crystal  space group  case  functional  mean Cu 2p3/2 core-level shift due to screening [eV]
SrCuN  P4₂/mmc, tetragonal  element: Cu  r2SCAN  0.28